Calculated properties

monoclinic Ag1 Au1 Pt2 (space group P2/m, #10) / DFT-PBEsol / formation energy per atom -0.03 eV/atom
Sc2LaAlO6 (space group R3) / DFT (LDA) / calculated bandgap 4.16 eV